Calculated properties

formula & symmetry & case & method & WF [eV] \\
\hline
HfZr2Ge(210) slab & P4_2/n, No. 86 & - & GGA-PBEsol & 3.82 \\
Ti2TcFe(102) slab & P4/mmm, No. 123 & - & r²SCAN & 3.70 \\
Mn3Co2As5(10-12) slab & P6_3/mmc, No. 194 & - & r²SCAN & 4.88 \\
Pt8Zn(211) slab & I4/mmm, No. 139 & - & r²SCAN & 5.14 \\
LaCo2B2(001) slab & I4/mmm, No. 139 & NM calculation & r2SCAN+rVV10 & 2.17 \\
Tm2Pt(112) slab & Pnma, No. 62 & - & r²SCAN & 3.49 \\
V5W3Re10Al2(100) slab & I4/mmm, No. 139 & - & r²SCAN & 4.94 \\
AcNi2As2(111) slab & P4/nmm, No. 129 & NM calculation & r²SCAN & 3.71 \\
BaPtSi3(100) slab & I4mm, No. 107 & - & r²SCAN & 3.55 \\
PtIr2O6(103) slab & P4_2/mnm, No. 136 & - & r²SCAN & 5.73 \\
Sc2RuAl3(21-30) slab & P6_3/mmc, No. 194 & - & r²SCAN & 3.79 \\
Y7Zr8N16(0001) slab & R-3m, No. 166 & - & r²SCAN & 6.27 \\
Fe8Ga(101) slab & I4/mmm, No. 139 & - & r²SCAN & 4.04 \\
Ca3Bi2Sc3S4 & P-3m1 & (01-14) surface & r²SCAN & 2.90 \\
RuTaO4(100) slab & Cmmm, No. 65 & - & r²SCAN & 5.38 \\
Zr4PbO2(10-13) slab & P6_3/mmc, No. 194 & - & r²SCAN & 3.54 \\